DFT results

SrIrNiP2 (I-4m2)
functional: DFT-PBEsol
formation enthalpy: -0.81 eV atom⁻¹

ordered TiS0.5Se1.5 (P-1)
functional: DFT (LDA)
remark: doubtful: it includes the strain energy of another functional's geometry
formation enthalpy: -1.19 eV atom⁻¹

B3PAsSb (P3m1)
functional: WC
remark: doubtful: it includes the strain energy of another functional's geometry
formation enthalpy: 0.06 eV atom⁻¹

Ni2HfAs2 (P-3m1)
functional: LAK
remark: doubtful: it includes the strain energy of another functional's geometry
formation enthalpy: -0.52 eV atom⁻¹